YScAlN3 (yttrium scandium aluminum nitride) (Amm2) | WC | computed smallest direct gap 0.364 eV